At the ωB97M-V//ωB97X-D3(BJ) level, gaseous MoCl4(NMe2) (name: tetrachloro(dimethylamido)molybdenum) shows a Mo 4d share of the orbital emptied by vertical ionization of 61 %, a Cl 3p share of the orbital emptied by vertical ionization of 32 % and a root-mean-square radius of the orbital emptied by vertical ionization of 1.7 Å.